DFT results

Ag₂SrTe₂ (I4/mmm), neutral tellurium vacancy (VTe), 25-atom cell, from the pure elements
functional: PET-MAD-S 1.6 (machine-learned potential)
energy of formation: 2.0 eV

Co₄MoTi₅ (P4/mmm), neutral titanium vacancy (VTi) (site 2 of 3), 40-atom cell, from the pure elements
functional: BEEF-vdW
energy of formation: 2.5 eV

ZnBa₂N₂ (I4/mmm), neutral oxygen at an interstitial site (Oᵢ), 25-atom cell, from the pure elements
functional: DFT-LDA
remark: doubtful: it includes the strain energy of another functional's geometry
energy of formation: -2.1 eV

Pt₅Y₂Si₂ (P4/mmm), neutral platinum vacancy (VPt) (next to 2 Si), 36-atom cell, from the pure elements
functional: DFT (PBEsol)
energy of formation: 1.9 eV

HfGe₃O₈ (P2/m), neutral hafnium vacancy (VHf), 48-atom cell, from the pure elements
functional: MACE-MPA-0 (machine-learned potential)
energy of formation: 14.6 eV

W₃B (Cmcm), neutral hydrogen at an interstitial site (Hᵢ), 24-atom cell, B-rich
functional: revTPSS
remark: doubtful: it includes the strain energy of another functional's geometry
energy of formation: 0.2 eV

Al₂WTi₄C₃ (R3m), neutral aluminum-on-tungsten antisite defect (AlW), 40-atom cell, from the pure elements
functional: DFT (PBEsol)
energy of formation: 1.2 eV

Mo₃Ta₂ (I4/mmm), neutral molybdenum vacancy (VMo) (8-fold site), 25-atom cell, Mo-rich
functional: HSE06 hybrid DFT
remark: doubtful: it includes the strain energy of another functional's geometry
energy of formation: 3.6 eV